{"formula": "ordered In0.5Ga0.5N", "case": "slab model of the (010) surface, ~12 Å thick, indexed on the ordered crystal's axes, outermost In replaced by Y", "xc": "GGA-PBEsol", "mean distance to the nearest neighbour [Å]": 2.002, "height between the outermost atoms [Å]": 9.832, "distance from a replaced site to the nearest atom of the rest of the film [Å]": 2.143}
{"formula": "AuCuSn2", "sg": "P3m1", "xc": "PBE+D3", "energy of formation [eV per atom]": -0.11}
{"formula": "BiCa2NbO6", "sg": "Amm2", "case": "Pb_Ca, substituted fraction x = 1/8", "xc": "r2SCAN+rVV10", "remark": "doubtful: it includes the strain energy of another functional's geometry", "substitution energy [eV]": 4.10}
{"formula": "Co4FeMn3P4", "sg": "Pm", "xc": "SevenNet-l3i5 (machine-learned potential)", "bulk modulus [GPa]": 142}
{"formula": "diplatinum silicide", "sg": "P-62m", "case": "(10-10) facet, 11.2 Å slab", "xc": "LDA", "work function [eV]": 5.22, "observed": "Pt2Si (I4/mmm): work function = 5.6 eV"}
{"formula": "2H-stannic sulfide", "case": "2D sheet, 1-layer-thick film", "xc": "PBE+D3(BJ)", "ionization potential [eV]": 6.76, "observed": "SnS2 (P-3m1): ionisation energy = 6.44 eV (single crystal, 300 K, slight surface contamination, possible band bending, XPS)"}
{"formula": "IrO4Rh", "sg": "Cmmm", "case": "(100) facet, 12.8 Å slab", "xc": "revPBE", "work function [eV]": 6.21}
{"formula": "ordered In0.25Ga0.375Al0.375N", "sg": "Pm", "xc": "PET-OMat-S (machine-learned potential)", "energy of formation [eV per atom]": -0.67}